compound & symmetry & theory & remark & top optical phonon [cm⁻¹] \\
\hline
scheelite-type SrZnF$_4$ & - & HSE06 & without LO-TO splitting & 473 \\
alpha-ZrNBr & - & r2SCAN+rVV10 & without LO-TO splitting & 656 \\
monoclinic Lu$_2$ReO$_4$F$_5$ & C2/c & r2SCAN & without LO-TO splitting & 1023 \\
Li2SiN2 & I-42d & r2SCAN & without LO-TO splitting & 936 \\